Calculated properties

Crystal  Case  Functional  Remark  Result
amorphous Si3N4 with surface densities of 4.3 NH2 and 4.3 NH per nm²  MoCl5 adsorbed on a full inhibitor layer of hexafluoroacetylacetone (enol) (bound by Hhfac + NH2* → C5HO2F6* + NH3; 1.7 per nm²), 1.16 nm² cell  r²SCAN+rVV10  not checked against measurements; one patch of a glass that a learned potential made; the slab has a lower form  non-dissociative adsorption energy (negative if bound) -0.66 eV
an isolated pair of neutral Ir and Pb atoms  lowest electronic state found, relative to the separate atoms  scalar-relativistic ωB97M-V  not checked against measurements; lacks spin-orbit coupling, which matters here  pair interaction energy at an interatomic distance of 2 Å 0.881 eV; pair interaction energy at an interatomic distance of 2.2 Å -2.149 eV; pair interaction energy at an interatomic distance of 2.4 Å -2.921 eV